Calculated properties

| crystal | symmetry | system | functional | remark | result | measured |
|---|---|---|---|---|---|---|
| PbZrO4 | I41/a | (112) surface | r²SCAN | - | specific surface energy 1.08 J m-2 | - |
| Fe3GaGe2 | No. 191 | - | r²SCAN | - | compression modulus 128 GPa | - |
| delafossite CuGaO2 | No. 166 | - | Meep, on r2SCAN with the gap of HSE06 | - | extinction ratio of the wire-grid polarizer at 193 nm 17.3 dB; transmittance of the wire-grid polarizer at 193 nm 26 % | - |
| Mn4FeGa5 | No. 123 | - | r²SCAN | - | G 67 GPa; modulus of elasticity 166 GPa | - |
| BeSnP2 | No. 122 | - | DD-RSH-CAM with spin-orbit coupling | - | calculated energy by which the lowest direct gap exceeds the band gap with the DD-RSH-CAM functional 0.06 eV | - |
| LaMoGe3 | No. 194 | - | PBEsol with the coupling to phonons | - | Sommerfeld coefficient 5.07 mJ/(mol K²) | - |
| Ti2Ge | No. 194 | - | r²SCAN | - | compression modulus 137 GPa | - |
| LiMgIn | No. 156 | - | r²SCAN | - | G 16 GPa; modulus of elasticity 43 GPa | - |
| Nb5Se2 | No. 139 | - | rev-vdW-DF2 | - | ΔHf -0.45 eV per atom | - |
| CaMgGeO4 | No. 62 | - | Boltzmann equation in r2SCAN | - | r2SCAN BTE coherent share of κ_lat at 300 K 5.50 %; lattice thermal conductivity anisotropy κ_max/κ_min at 300 K (r2SCAN) 1.57; κ_lat along the lowest-conductivity axis (T = 300 K, r²SCAN) 5.09 W m-1 K-1; mode-averaged phonon linewidth normalized by frequency at 300 K with the r2SCAN meta-GGA 1.6 %; average lattice thermal conductivity at 300 K from the Boltzmann transport equation with r2SCAN 6.82 W m-1 K-1 | - |
| Ba2W2N5 | No. 12 | - | r²SCAN | - | r2SCAN BTE mean free path Λ50 at 50% thermal conductivity accumulation at 300 K 4.7 nm; relative weight of four-phonon processes in the scattering of heat-conducting phonons at 300 K (r2SCAN Boltzmann transport) 19.7 % | - |
| MoCl3 | No. 193 | - | r2SCAN+U+rVV10 | - | maximum on-site magnetic moment 2.09 Bohr magnetons; saturation magnetisation μ_0M_s 0.00 T; E(lowest non-FM order) − E(FM) -145 meV per magnetic atom | - |
| Ta2W | I4/mmm | - | r²SCAN | - | V/N 17.2 Å³/atom | - |
| (211) A15 Zr3Sn surface | - | - | r²SCAN | - | electron work function 3.61 eV | - |
| LaAsTe | Pnma | (102) surface | r2SCAN+D4 | - | specific surface energy 0.81 J m-2 | - |
| V5C2 | No. 15 | - | r²SCAN | - | theoretical density 6.25 g/cm³; energy above the convex hull of competing phases 42 meV atom⁻¹; atomization energy per atom 5.96 eV per atom; N(EF) 0.39 per eV per atom | - |
| La4Os6O19 | I23 | - | r²SCAN | only rough, in a semimetal | intermediate principal plasma energy normalized to the largest 0.80 | - |
| InAl7As8 | F-43m | (210) surface | r²SCAN | - | specific surface energy 1.11 J m-2 | - |
| HgSnS3 | No. 20 | temperature: 300 | r²SCAN | - | r2SCAN-BTE phonon thermal conductivity at 300 K, maximised over all directions 0.78 W m-1 K-1; mean κ_lat at 300 K with no phonon–isotope scattering (r2SCAN phonon BTE) 0.64 W m-1 K-1; relative weight of four-phonon processes in the scattering of heat-conducting phonons at 300 K (r2SCAN Boltzmann transport) 32.0 %; r2SCAN BTE mean free path Λ50 at 50% thermal conductivity accumulation at 300 K 14.1 nm; a-axis lattice thermal conductivity at 300 K (r2SCAN, phonon BTE) 0.57 W m-1 K-1; lattice thermal cond. κ_latt ∥ b (T = 300 K, r2SCAN, Boltzmann eq.) 0.53 W m-1 K-1 | - |
| Ba3SbO | No. 221 | - | r2SCAN+rVV10 | - | compression modulus 46 GPa | - |
| CaAl2O4 | P63 | - | HSE | - | calculated minimum direct band gap 5.99 eV | - |
| Ba3TiNb4O15 | No. 7 | - | TASK | - | calculated bandgap energy 3.29 eV | - |
| rock-salt SrSe | No. 225 | - | HSE | - | calculated bandgap energy 3.06 eV | band gap 3.81 eV (NaCl type, single crystal, 2 K, indirect, X conduction band to Gamma valence band) |
| Ag2HgSiTe2Se2 | No. 5 | - | HSE | - | magnetic moment 0.00 μB per atom | - |